KScSe₂ (space group #166)
functional: GGA-PBEsol
remark: without LO-TO splitting
highest zone-center phonon frequency: 275 cm⁻¹

Cs2TeS2 (space group Cmc21)
functional: HSE06
remark: without LO-TO splitting
highest zone-center phonon frequency: 361 cm⁻¹

CuHf₄Zr (space group #123)
functional: r²SCAN
formation energy: -0.03 eV per atom

GeMg₂P₄Sn (space group #82)
functional: HSE06
calculated band gap: 2.29 eV

Sr2MgLi (space group P4mm)
functional: PET-OMAD-S (machine-learned potential)
volume: 35.7 Å³ per atom

Ti₅W (space group #155)
functional: MACE-MPA-0 (machine-learned potential)
formation energy: 0.07 eV per atom

AuLaSe₂ (space group #58)
functional: HSE06
volume: 28.9 Å³ per atom

MgMn₂O₃ (space group #71)
functional: PBEsol+SOC
remark: not the ground state
net magnetic moment: 1.62 μB per atom

BeCdSe₂ (space group #31)
functional: TASK
remark: doubtful
hole mass (harmonic mean over directions): 0.768 m_e

InAl2NAs2 (space group I-4m2), +3% biaxial strain in the (001) plane
functional: GGA-PBEsol
calculated band gap: 0.00 eV

RhPt5 (space group Cmmm)
functional: GGA-PBEsol
formation energy: -0.01 eV per atom

BaSrZn2In2 (space group Cm)
functional: HSE06
volume: 28.7 Å³ per atom

BiBrCa₄Te₂ (space group #139)
functional: HSE06
volume: 32.4 Å³ per atom

Al4P3As (space group P-4m2), +1% biaxial strain in the (001) plane
functional: r²SCAN
energy relative to the unstrained cell: 1.735 meV/atom
mean in-plane stress, positive in tension: 1.311 GPa

HRhS₂ (space group #31), +1% biaxial strain in the (010) plane
functional: vdW-DF-cx
calculated band gap: 0.33 eV

CdGe₂MgP₄ (space group #82)
functional: HISS
calculated smallest direct gap: 2.428 eV